According to r²SCAN, Sb substituting for Bi (5-fold site) in AuSnBi2 [P4/nmm] (1 in 16) has a lattice constant a of 3.996 Å, a c lattice constant of 14.54 Å, a mean distance between the dopant and its 5 nearest neighbours of 3.037 Å and a volume change per atom of -0.398 %.
According to HSE06, bismuth substituting for tin in Pb2Se3Sn2Te [Pmmm] (1 in 8) (remark: doubtful: it includes the strain energy of another functional's geometry) has an energy of substitution of 0.66 eV.